First-principles data

At the TASK level, a Si vacancy close to the SiO2/strained Si0.75Ge0.25(001) interface (in-plane lattice constant of Si) (at a depth of 3.5 Å in the Si0.75Ge0.25 from interface 1, with 1 Ge + 3 Si as nearest neighbors) (remark: one site in one model; one charge is only metastable; the defect moves or rebonds away from this site; a nearby site is lower; a lower state of another sort isn't counted; includes a wider rearrangement of the stack; the same calculation in HSE06 missed its lab check) shows a Fermi level position above the Si0.75Ge0.25 VBM where the stable charge state changes between +2 and 0 of -0.30 eV.